Simulation summary

* tetragonal LiCd2Zn2AlS6 (I-42d, No. 122): r²SCAN+rVV10 formation energy from the elements -1.08 eV/atom
* tetragonal zirconium niobium telluride (Zr2NbTe2) (I4/mmm, No. 139): r²SCAN+rVV10 formation energy from the elements -0.76 eV/atom
* tetragonal intermetallic Fe5Co4 (I4/mmm, No. 139): r²SCAN formation energy from the elements -0.15 eV/atom
* hexagonal titanium tin nitride (Ti3SnN2) (P63/mmc, No. 194): r²SCAN formation energy from the elements -1.40 eV/atom